{"compound": "amorphous InGaZnO4 quenched at 270 K/ps", "system": "Ga atom (bonded to 4 O; 3.32 Å from the defect) at an O vacancy holding two H (charge +2; as one H on metal and a hydroxyl; the missing O was bonded to 3 Zn; nearest metals Zn at 1.8 Å, Zn at 2.2 Å, Zn at 2.5 Å, Zn at 3.2 Å and In at 3.7 Å)", "method": "r²SCAN", "remark": "such values missed their lab check; a learned potential made the glass", "C_Q(⁷¹Ga) [MHz]": 15.8, "η (EFG)": 0.59}